Within DFT (r2SCAN), Cl substituting for Al at the metastable form of the coincidence interface of RuAl(110) with O-terminated α-quartz SiO2(0001) (most stable site, one solute atom per 1.26 nm², matched at 10:6 surface cells, rotated by 0°, SiO2 strained by 1.1% and -1%) (remark: an idealized interface, with no sites tried inside the SiO2; the partner has distorted; the clean interface may be only metastable; may not be fully relaxed; the host has moments that may be an artifact; the interface was relaxed in a higher electronic state) is found to have a nearest Ru neighbour distance from the Cl solute of 2.38 angstrom, a nearest Al neighbour distance from the Cl solute of 2.92 angstrom, a nearest O neighbour distance from the Cl solute of 3.05 angstrom, a nearest Si neighbour distance from the Cl solute of 3.25 angstrom, a Bader charge of the Cl solute of -0.55 e and a Voronoi polyhedral volume of the Cl solute atom of 19.1 Å³.
Within DFT (r2SCAN), substitutional Cl on the Ru site at the Σ3 (111)[1-10] symmetric tilt grain boundary of CsCl-type RuAl (most stable site, one solute atom per 0.62 nm²) is found to have a nearest Ru neighbour distance from the Cl solute of 2.27 angstrom, a nearest Al neighbour distance from the Cl solute of 2.34 angstrom, a Bader charge of the Cl solute of -0.96 e and a Voronoi polyhedral volume of the Cl solute atom of 15.0 Å³.